formula & symmetry & method & result \\
\hline
NTi$_3$Zn & P6$_3$/mmc & r2SCAN & average volume of titanium atoms by Bader partitioning 11.7 Å^3; average volume of zinc atoms by Bader partitioning 22.4 Å^3; average volume of nitrogen atoms by Bader partitioning 10.6 Å^3 \\
AsCaClYb & R3m & r2SCAN+rVV10 & average volume of calcium atoms by Bader partitioning 14.4 Å^3; average volume of ytterbium atoms by Bader partitioning 17.6 Å^3; average volume of arsenic atoms by Bader partitioning 37.3 Å^3; average volume of chlorine atoms by Bader partitioning 31.0 Å^3 \\
SiTa$_2$V$_3$ & R$\bar{3}$m & r2SCAN & average volume of tantalum atoms by Bader partitioning 17.2 Å^3; average volume of vanadium atoms by Bader partitioning 12.0 Å^3; average volume of silicon atoms by Bader partitioning 17.2 Å^3 \\
CuGeScTe$_3$ & Cmcm & r2SCAN+rVV10 & average volume of copper atoms by Bader partitioning 14.0 Å^3; average volume of scandium atoms by Bader partitioning 11.7 Å^3; average volume of germanium atoms by Bader partitioning 22.6 Å^3; average volume of tellurium atoms by Bader partitioning 36.0 Å^3 \\